{"formula": "gaseous TaCl5(OH2)⁻", "case": "doublet, anion of: aquapentachlorotantalum", "xc": "ωB97X-D3(BJ)", "max. bond angle Cl-Ta-O [°]": 170}
{"formula": "gaseous TaCl3(OMe)⁻", "case": "singlet, anion of: trichloro(methoxo)tantalum", "xc": "ωB97X-D3(BJ)", "max. bond angle Cl-Ta-O [°]": 175}
{"formula": "gaseous TaCl5(thf)⁻", "case": "doublet, anion of: pentachloro(tetrahydrofuran)tantalum", "xc": "ωB97X-D3(BJ)", "max. bond angle Cl-Ta-O [°]": 180}
{"formula": "gaseous TaCl4(OAc)", "case": "name: (acetato)tetrachlorotantalum", "xc": "ωB97X-D3(BJ)", "max. bond angle Cl-Ta-O [°]": 156, "oxygen–tantalum–oxygen angle [°]": 60}
{"formula": "gaseous TaCl4(OSiH3)", "case": "name: tetrachloro(siloxo)tantalum", "xc": "ωB97X-D3(BJ)", "max. bond angle Cl-Ta-O [°]": 117}